Calculated properties

crystal	case	functional	remark	average phonon-defect scattering rate at 2 THz [ns⁻¹]	average phonon-defect scattering rate at 3 THz [ns⁻¹]	average phonon-defect scattering rate at 4 THz [ns⁻¹]	average phonon-defect scattering rate at 6 THz [ns⁻¹]	average phonon-defect scattering rate at 8 THz [ns⁻¹]	average phonon-defect scattering rate at 12 THz [ns⁻¹]
4H-carborundum	Si-site Ca, 4H structure, k site of the Si sublattice, defect charge +1, 3 unpaired spins, 1E20 defects/cm3, scattering by free electrons and holes omitted	r2SCAN + T-matrix and Boltzmann transport	this method missed its lab check on dopants that give free carriers; the defect's scattering is probably a little low; leaves out scattering by the defect's spin or reorientation	1.5	17	390	89	95	110